Simulation summary

Q: What does transition-state theory on rev-vdW-DF2//r2SCAN+rVV10 give for the reaction HfCp(NMe2)3 → C11H22HfN3* + H* (by C-H scission; HfCp(NMe2)3 = (cyclopentadienyl)tris(dimethylamido)hafnium) at a full inhibitor layer of 1,3-dimethylimidazol-2-ylidene (bound by IMe → C5H7N2* + ½ H2; 3.8 per nm²) on clean Ru(0001) (1.57 nm² cell, gas at 10 Pa) (remark: not checked against measurements; from a constrained structure, not a true saddle; the final products' energy is unknown; with estimated vibrations)?
A: The log₁₀ of the net reaction rate per surface site (s⁻¹) at 150 °C, side reactions ignored is -45.2, the log₁₀ of the net reaction rate per surface site (s⁻¹) at 250 °C, side reactions ignored is -37.9 and the log₁₀ of the net reaction rate per surface site (s⁻¹) at 350 °C, side reactions ignored is -32.9.

Q: What does r2SCAN meta-GGA give for an O atom (bonded to 3 In and 1 Ga; 2.98 Å from the defect) at interstitial H (charge -1; as H on metal; nearest metals Zn at 1.6 Å, In at 2.1 Å, Zn at 2.8 Å, In at 3.0 Å and Ga at 3.3 Å) in am-InGaZnO₄ (remark: such values missed their lab check; a learned potential made the glass; usually not the lowest form at this charge)?
A: The ¹⁷O QCC (C_Q) is 3.63 MHz and the electric field gradient asymmetry parameter is 0.21.

Q: What does r2SCAN+rVV10 give for a Cl atom (in Cl2H2MoNO; bonded to Mo; accepting an H bond from O; one of 2 alike) of the adsorbed product of the step O-MoOCl3* + NH3 → O-MoOCl2(NH2)* + HCl (earlier: MoOCl4 binds at O-H and loses Cl as HCl) on α-cristobalite SiO2(101) with 4.9 single silanols per nm² (coverage 0.61 per nm²) (remark: the product may have lower forms)?
A: The chlorine–molybdenum bond length is 2.40 Å, the d(H···A) of the H-bond accepted from O is 2.37 Å and the Δz above the uppermost heavy atom of the adsorbate-free surface is 2.8 Å.

Task: estimate the r2SCAN molecular dynamics result for the recoil ejection of SiF3 from the surface of initially bare Si(100), with buckled dimers (p(2×2)), then modified (added F: 13.5 per nm²) (kick along the outward normal to the group SiF3 as a whole, which has 1 Si-Si bond to the surface and whose Si lies 1.24 Å below the highest atom, 1.18 nm² cell at 0 K, one trajectory after a recoil of 4.865 eV).
Answer: atomic-sphere magnetic moment of the SiF₃ group at t = 264.44 fs 0.46 μ_B

Task: estimate the r2SCAN+rVV10//rev-vdW-DF2 result for the reaction CH3C(CH)N* → CH3C(C)N* + H* on Mo(321) (remark: not checked against measurements).
Answer: surface reaction energy ΔE, each adsorbate in its own cell -0.37 eV

Q: What does PBEsol ΔSCF on r2SCAN+rVV10 geometries give for a surface Ti atom (bonded to 5 N, and to N of the adsorbate; 0.1 Å below the adsorbate-free surface's top heavy atom) beside intact adsorbed NEt3 on bare TiN(100) (coverage 0.86 per nm²) (remark: its lab check passed, but had no case like this)?
A: The binding energy offset of the titanium 2p3/2 photoemission peak from the substrate's own peak is 0.15 eV.

Task: estimate the r2SCAN+rVV10//rev-vdW-DF2 result for solid Rh(C15H21Si) (C15H21Si has SMILES CC1=C(C)C(C[Si](C)(C)c2ccc[cH-]2)=C1C) (molecular crystal, space group P-1, 4 formula units per primitive cell, hypothetical packing copied from the Co analogue) (remark: the same calculation in rev-vdW-DF2 missed its lab check on differences between like compounds).
Answer: static sublimation energy without vibrational contributions 110.3 kJ mol⁻¹ and sublimation enthalpy at 298 K from the static energy with a −2RT correction 105.4 kJ mol⁻¹

Q: What does r2SCAN+rVV10 give for a Cl atom (bonded to Si; one of 3 alike) of intact adsorbed Si2Cl6 on HfO₂(1̄11) (monoclinic, hydroxylated, 2.3 terminal OH nm⁻² + 2.3 bridging OH nm⁻²) (coverage 0.76 per nm²) (remark: partly dissociated, with a bond stretched by over 18%; at best metastable, as a reacted form is lower)?
A: The chlorine–silicon bond length is 2.04 Å and the Δz above the uppermost heavy atom of the adsorbate-free surface is 3.7 Å.